{"compound": "Fe7Co2PtNi4", "space_group": "P2/m", "system": "substitutional palladium impurity at the cobalt site, 1/4 substitution", "method": "DFT (r2SCAN)", "lattice parameter a [Å]": 5.851, "unit cell dimension b [Å]": 3.477, "lattice parameter c [Å]": 8.233, "average bond length at the dopant site (12 nearest neighbors) [Å]": 2.610, "volume change per atom [%]": 1.002}
{"compound": "AgInTiS3", "system": "(010) film, about 8 Å thick (on the ordered crystal's own axes)", "method": "DFT (PBEsol)", "calculated bandgap [eV]": 0.00}